Simulation summary

[r²SCAN] InP (F-43m), ordered alloy with C on 1 of 8 In sites, neutral In7CP8 cell of symmetry F-43m, in shear on (111) along [11-2], other stresses relaxed: distance between the In-P neighbours that the load stretches most (at 0% shear strain) = 2.647 Å, distance between the In-P neighbours that the load stretches most (at 1.4% shear strain) = 2.652 Å, distance between the In-P neighbours that the load stretches most (at 3.5% shear strain) = 2.657 Å, distance between the In-P neighbours that the load stretches most (at 7% shear strain) = 2.673 Å, distance between the In-P neighbours that the load stretches most (at 10.5% shear strain) = 2.694 Å, distance between the In-P neighbours that the load stretches most (at 14% shear strain) = 2.717 Å